{"compound": "Sc6Sb5Se", "space_group": "C2/m", "system": "neutral Sb vacancy (site 1 of 3), 36-atom cell, from the pure elements", "method": "r²SCAN", "formation energy E_f [eV]": 3.37}
{"compound": "Ti6Pt7Al16", "space_group": "Fm-3m", "system": "Zr substituting for Ti, 1 in 6", "method": "MACE-MPA-0 (machine-learned potential)", "ΔE_sub [eV]": -0.49}
{"compound": "rhombohedral F6MoV(10-10)", "space_group": "R-3", "system": "7.4 Å slab", "method": "LDA+U", "ionization potential [eV]": 6.12}
{"compound": "monoclinic Ge2PdPtTi2", "space_group": "Pm", "system": "neutral palladium-on-platinum antisite (Pd_Pt) (site 3 of 4), 48-atom supercell, referenced to the pure elements", "method": "SOGGA11", "remark": "doubtful: it includes the strain energy of another functional's geometry", "formation energy E_f [eV]": 0.78}